DFT results

With HSE06, we obtain for a T4-type C adatom (directly above a second-layer C) with a dangling bond backed by three Si, near nitrided SiO$_{2}$ on the polar faces of 4H-SiC (0.5 Å into the amorphous SiO2 from interface 1, the Si face, (0001), of 4H-SiC against nitrided SiO2, total charge 0, reaction: C-H → bare C + H in a nearby bond) (remark: one path at one site in one model; more than one step, with one saddle converged; a lower spin state wasn't relaxed; this method missed its lab check) an E$_{TS}$ − E$_{IS}$ of 5.53 eV.
With HISS, we obtain for a Si•(O₂Si) dangling bond near the Si(001)/SiO$_{2}$ boundary in interface model 2 (0.9 Å into the amorphous SiO2 from interface 1, total charge 0, reaction: Si-F → bare Si + F in a nearby bond) (remark: one path at one site in one model; a route with other bond changes is lower; not checked against measurements) an E$_{TS}$ − E$_{IS}$ of 3.28 eV.
Calculations on an unsaturated bond on a Ga atom bonded to three As atoms, close to the interface of Al$_{2}$O$_{3}$ on In$_{0.5}$Ga$_{0.5}$As(110) (1.2 Å into the In0.5Ga0.5As from interface 1, the upper (110) face of In0.5Ga0.5As against Al2O3, total charge 0, reaction: Ga-H + H′2 → Ga-H′ + HH′) with HISS (remark: one path at one site in one model; not checked against measurements) yield an E$_{TS}$ − E$_{IS}$ of 0.80 eV, a barrier height for the reverse reaction of 1.23 eV and a total-energy change from initial to final state of -0.43 eV.